DFT results

crystal	symmetry	case	functional	remark	result
SnB2TiO6	R-3	Hf substituting for Ti, 1 in 4	PET-OMat-S (machine-learned potential)	-	energy of substitution -1.63 eV
sodium thorium fluoride Na2ThF6	#150	(10-10) surface plane, 20.7 Å thick layer	r2SCAN	-	electron affinity 1.04 eV
sodium copper zirconium fluoride NaCuZr2F11	#2	neutral argon in an interstitial position, 30-atom supercell	r2SCAN0	doubtful	calculated maximum bandgap in the neighbourhood of the Fermi energy 6.629 eV
ZrSn3S4Se4	C2/m	-	MACE-MPA-0 (machine-learned potential)	-	GH 17.61 GPa; E_VRH 44.17 GPa; νH 0.254
Fe4CoIr7 intermetallic	#65	-	PBEsol+DMFT	not the ground state	calculated band gap 0.00 eV
InSnBi	I4mm	(100) surface, 3.6 Å film	r2SCAN+SOC	doubtful: it includes the strain energy of another functional's geometry	surface energy γ 0.31 J/m^2
A15 SnMo3	#223	lanthanum replacing molybdenum, x_La = 8.33%	r2SCAN+D3(BJ)-ATM	-	DOS near EF (about ±0.4 eV) 0.565 states/eV per atom
ordered Cs0.8K0.2Au(110) slab	#123	11.7 Å thick layer	r2SCAN	-	IP 3.38 eV
rhodium boride Rh2B	#62	(010) surface plane, 5.7 Å thick layer	HISS+SOC	-	DOS near EF (about ±0.2 eV) 0.349 states/eV per atom
Si6C5Ge	P-4m2	neutral Li interstitial, 48-atom cell	LDA	-	DOS near EF (about ±0.4 eV) 0.101 states/eV per atom
scandium indium selenide ScInSe2	#166	(11-20) surface plane, 3.9 Å thick layer	PBEsol	-	electron affinity 3.71 eV
fergusonite YNbO4	C2/c	Pd substituting for Nb, 1 in 8	r2SCAN	-	energy of substitution 11.22 eV